First-principles data

Q: What does r²SCAN+rVV10 give for one N atom on free-standing monolayer h-BN with a single B vacancy whose 3 rim atoms are replaced by O (remark: r2SCAN+rVV10 missed the one such barrier measured; the highest hop lies on one face, not in the crossing; the top is a crossing of two spin states, not a saddle; changing places with one of the sheet's atoms may be far easier)?
A: The transition-state energy ETS for penetration (isolated-atom reference) is 0.87 eV, the permeation transition-state energy relative to ½ N2 is 5.64 eV and the penetration TS energy referenced to an adatom on the defect-free sheet is 1.05 eV.

Q: What does r²SCAN+rVV10 give for one S atom on freestanding graphene with a single-ring hole passivated by 6 H atoms, one on each rim atom (remark: not checked against measurements; roughly relaxed, and needn't be a minimum or a saddle)?
A: The constrained energy at the widest channel's bottleneck relative to the free atom is 1.26 eV.

Q: What does RPBE-D3(0) on r²SCAN+rVV10 geometries give for a single P atom on a pristine freestanding 1H-WS2 monolayer (remark: r2SCAN+rVV10 missed the one such barrier measured; partly strain, at r2SCAN+rVV10's lattice constant)?
A: The transition-state energy ETS for penetration (isolated-atom reference) is 3.43 eV.

Q: What does rev-vdW-DF2 on r²SCAN+rVV10 geometries give for single Hf atom on freestanding monolayer 1H-WSe2 with an O_Se substitutional defect in the upper face (remark: the same calculation in r2SCAN+rVV10 missed its lab check; the top is a crossing of two electronic states; the highest hop lies on one face, not in the crossing)?
A: The relative energy of the permeation transition state (reference: isolated atom) is -1.40 eV and the energy of the penetration transition state referenced to the adatom on the pristine sheet is 0.24 eV.

Task: estimate the HSE06+rVV10 on r²SCAN+rVV10 geometries result for free-standing monolayer 1H-MoS2 with one Re_Mo substitutional defect and one adsorbed Nb atom (remark: the same calculation in r2SCAN+rVV10 missed its lab check).
Answer: relative energy of the permeation transition state (reference: isolated atom) -2.67 eV and energy of the penetration transition state referenced to the adatom on the pristine sheet 0.02 eV

Task: estimate the r²SCAN+rVV10 result for Cd adatom on a free-standing 1T-SnS2 monolayer containing a single top-layer S vacancy (remark: this method missed its lab check; may not be converged).
Answer: relative energy of the permeation transition state (reference: isolated atom) 0.54 eV, energy relative to bulk Cd at the transition state for passing through 1.87 eV and energy of the penetration transition state referenced to the adatom on the pristine sheet 0.81 eV

Q: What does rev-vdW-DF2 on r²SCAN+rVV10 geometries give for single Ta atom on freestanding monolayer 1H-MoTe2 with an O_Te substitutional defect in the upper face (remark: the same calculation in r2SCAN+rVV10 missed its lab check; the top is a crossing of two electronic states; the path crosses beside the opening)?
A: The relative energy of the permeation transition state (reference: isolated atom) is -2.10 eV and the energy of the penetration transition state referenced to the adatom on the pristine sheet is 0.12 eV.

Q: What does r²SCAN+rVV10 give for one Se atom on free-standing graphene with a divacancy rebuilt as three pentagons and three heptagons (remark: r2SCAN+rVV10 missed the one such barrier measured; bonds of the sheet break open)?
A: The transition-state energy ETS for penetration (isolated-atom reference) is 3.28 eV.

Task: estimate the r²SCAN+rVV10 result for a single Si atom on a pristine freestanding 1H-WSe2 monolayer (remark: r2SCAN+rVV10 missed the one such barrier measured; bonds of the sheet break open; new bonds form within the sheet).
Answer: transition-state energy ETS for penetration (isolated-atom reference) 0.28 eV

Q: What does RPBE-D3(0) on r²SCAN+rVV10 geometries give for one C atom on free-standing monolayer 1H-MoS2 with two S vacancies, one in each face and as close as they can be (remark: r2SCAN+rVV10 missed the one such barrier measured; partly strain, at r2SCAN+rVV10's lattice constant)?
A: The transition-state energy ETS for penetration (isolated-atom reference) is -7.20 eV.

Q: What does HSE06-D3(BJ) on r²SCAN+rVV10 geometries give for one S atom on free-standing monolayer 1H-MoS2 with two S vacancies, one in each face and as close as they can be (remark: r2SCAN+rVV10 missed the one such barrier measured; bonds of the sheet break open; changing places with one of the sheet's atoms may be far easier; partly strain, at r2SCAN+rVV10's lattice constant)?
A: The transition-state energy ETS for penetration (isolated-atom reference) is -4.03 eV and the penetration TS energy referenced to an adatom on the defect-free sheet is -1.94 eV.